tetragonal Zr2VMoGa2 (P-4m2) by PBEsol (remark: without LO-TO splitting) -> highest zone-center phonon frequency 270 cm⁻¹
orthorhombic Mn2Co3Al (Cmmm) by r²SCAN (remark: without LO-TO splitting) -> highest zone-center phonon frequency 375 cm⁻¹
tetragonal MgHgTe2 (I-42d) by r²SCAN (remark: without LO-TO splitting) -> highest zone-center phonon frequency 255 cm⁻¹
Cd2Zn3Se4Te (R3m), on the lattice of Mg2Zn3Se4Te by PBEsol (remark: without LO-TO splitting) -> highest zone-center phonon frequency 235 cm⁻¹
trigonal In2Bi2Te5 (P-3m1) by rVV10 (remark: without LO-TO splitting) -> highest zone-center phonon frequency 124 cm⁻¹
trigonal In6NP2As3 (P3m1), (0001) in-plane biaxial strain of +2% by PBEsol (remark: without LO-TO splitting) -> highest zone-center phonon frequency 484 cm⁻¹
GaAl2As2Sb (I-4m2), at 6 GPa by PBEsol (remark: without LO-TO splitting) -> highest zone-center phonon frequency 395 cm⁻¹
orthorhombic Cu2ZnSnS2Te2 (Fmm2), P = 4 GPa by r²SCAN (remark: without LO-TO splitting) -> highest zone-center phonon frequency 315 cm⁻¹
trigonal BeHg5Se4Te2 (P3m1) by PBEsol (remark: without LO-TO splitting) -> highest zone-center phonon frequency 456 cm⁻¹
trigonal InGa3Te2S2 (P3m1), P = 3 GPa by rVV10 (remark: without LO-TO splitting) -> highest zone-center phonon frequency 295 cm⁻¹
Ba3HfZr2O9 (P-3m1), +2.25% shear strain between [0001] and [11-20] by PBEsol (remark: without LO-TO splitting) -> highest zone-center phonon frequency 789 cm⁻¹
WS (P-6m2) by PBEsol (remark: without LO-TO splitting) -> highest zone-center phonon frequency 318 cm⁻¹